DFT results

Compound, Case, Functional, Spin population summed over all C atoms [electrons], Spin population summed over all O atoms [electrons], Spin population summed over all Si atoms [electrons]
4H-SiC, "vacancy-O pair (Vac_Si–O_C), 4H polytype, charge -1, spin 1/2, on the hexagonal site of C and the quasi-cubic site of Si, about C1 symmetry", HSE, 0.94, 0.00, 0.05